Computed values

According to DFT (r2SCAN), an Ag-for-Cd substitution complexed with a Cl-for-Te substitution in zinc-blende cadmium(II) telluride in F-43m (C3v-symmetric defect, net charge 0) has a ⟨d(Cl–Cd)⟩ (defect Cl, 3 neighbors, 64-site cell, 1 k-point) of 2.758 angstrom and a total spin magnetic moment of 0 μ_B.